Computed values

The removal of one surface atom as GeF(g) on germanium (100)-(2×1) with a single chlorine on each dimer atom, after 6.3 Cl per nm² are replaced by fluorine (1.28 nm² cell) was studied in RPBE//r2SCAN+rVV10 (remark: not checked against measurements; an upper bound), where its removal energy (at the easiest site found, with any ligands taken from the surface) equals 3.06 eV.
Within RPBE//r2SCAN+rVV10, the removal of one surface atom as CF4(g) on 4H-SiC(112̄0) with 14.9 F per nm² adsorbed onto the initially bare surface (1.07 nm² cell) (remark: not checked against measurements; a rebuilt layer, which a real surface needn't reach; an upper bound) is found to have a removal energy (at the easiest site found, with any ligands taken from the surface) of 4.70 eV.
The removal of one surface atom as Zr(g) on ZrN(100) slab, initially bare, with I surface coverage of 2.4 atoms per square nanometre (0.84 nm² cell) was studied in r2SCAN+rVV10 (remark: not checked against measurements; an upper bound), where its removal energy (at the easiest site found, with any ligands taken from the surface) equals 9.04 eV.
Within RPBE//r2SCAN+rVV10, the removal of one surface atom as PO(g) on initially bare InP(110), after adsorbing 0.7 O per nm² (1.47 nm² cell) (remark: not checked against measurements; an upper bound; this coverage is unstable against its neighbours, or a lower structure was missed) is found to have a removal energy (at the easiest site found, with any ligands taken from the surface) of 2.57 eV.
The removal of one surface atom as SrF2(g) on tetragonal SrTiO₃(001) with SrO termination, initially bare, after uptake of 5.0 HF/nm² (1.21 nm² cell) was studied in r2SCAN+rVV10 (remark: not checked against measurements; a rebuilt layer, which a real surface needn't reach; an upper bound), where its removal energy (at the easiest site found, with any ligands taken from the surface) equals 4.39 eV.
Within HSE06//r2SCAN+rVV10, the removal of one surface atom as WO2Br2(g) on initially clean monoclinic WO₃(001) with 5.5 O per nm² each replaced by 2 Br (1.08 nm² cell) (remark: not checked against measurements; a rebuilt layer, which a real surface needn't reach; an upper bound) is found to have a removal energy (at the easiest site found, with any ligands taken from the surface) of 0.43 eV.
The removal of one surface atom as NH3(g) on AlN(0001) with 2.0 × 10¹⁴ HF/cm² adsorbed on an initial termination of 75% Al–NH₂ and 25% Al–NH₃ (1.00 nm² cell) was studied in rev-vdW-DF2//r2SCAN+rVV10 (remark: not checked against measurements; an upper bound; the polar slab has an unscreened field), where its removal energy (at the easiest site found, with any ligands taken from the surface) equals 0.35 eV.
The removal of one surface atom as Ge(g) on O/Si₀.₅Ge₀.₅(100)-p(2×2) (buckled dimers) at 6.5 O nm⁻², from the clean surface (1.23 nm² cell) was studied in RPBE//r2SCAN+rVV10 (remark: not checked against measurements; a rebuilt layer, which a real surface needn't reach; an upper bound; one random arrangement of the alloy), where its removal energy (at the easiest site found, with any ligands taken from the surface) equals 4.69 eV.
Within RPBE//r2SCAN+rVV10, the removal of one surface atom as Pd(g) on F-covered Pd(111) at a coverage of 15.3 F atoms/nm², starting from the clean surface (0.79 nm² cell) (remark: not checked against measurements; a rebuilt layer, which a real surface needn't reach; an upper bound; its electronic state is in doubt; r2SCAN+rVV10's magnetism here may be an artefact) is found to have a removal energy (at the easiest site found, with any ligands taken from the surface) of 3.01 eV.
Within RPBE//r2SCAN+rVV10, the removal of one surface atom as H2O(g) on surface obtained by adsorbing 3.1 HCl per nm² on the bare (001) face of anatase TiO₂ (1.28 nm² cell) (remark: not checked against measurements; a rebuilt layer, which a real surface needn't reach; an upper bound; the starting surface has a lower form) is found to have a removal energy (at the easiest site found, with any ligands taken from the surface) of 0.51 eV.
Within HSE06//r2SCAN+rVV10, the removal of one surface atom as CCl(g) on diamond(100)-(2×1), with one H on each dimer atom, after replacing 1.0 H per nm² by Cl (1.01 nm² cell) (remark: not checked against measurements; an upper bound) is found to have a removal energy (at the easiest site found, with any ligands taken from the surface) of 9.50 eV.
The removal of one surface atom as GaCl3(g) on In₀.₅Ga₀.₅As(110) slab, initially bare, with Cl surface coverage of 12.3 atoms per square nanometre (1.46 nm² cell) was studied in r2SCAN+rVV10 (remark: not checked against measurements; a rebuilt layer, which a real surface needn't reach; an upper bound; the alloy is an ordered stand-in), where its removal energy (at the easiest site found, with any ligands taken from the surface) equals 1.22 eV.